DFT results

* Pd-In compound Pd3In (Pm-3m), +0.8% strain applied along the [111] axis: HSE03 calculated band gap 0.00 eV
* Sc-Co-Cu compound Sc3CoCu2 (P4/mmm): TM calculated band gap 0.00 eV